DFT results

Compound	Space group	Functional	Remark	ΔEf [eV atom⁻¹]
ordered Cd0.2Mg0.6Zn0.2S0.2Te0.8	#8	MACE-MPA-0 (machine-learned potential)	-	-0.79
MgZn2In2O6	#160	r2SCAN+D3(BJ)	doubtful: it includes the strain energy of another functional's geometry	-1.90
ordered Ga0.25Al0.75Sb0.5As0.5	#25	LDA	-	-0.28
Bi2OS2	#129	optB88-vdW	-	-0.86